PET-OMat-S (machine-learned potential) run on LaNiGe in P-6m2 (remark: without LO-TO splitting) finished: highest-frequency Γ mode without LO–TO splitting = 227 cm-1
r2SCAN run on SnSiGe4N8 in Pm finished: mean bond length at the Si site for 4-fold coordination = 1.787 Å, mean bond length at the Ge site for 4-fold coordination = 1.845 Å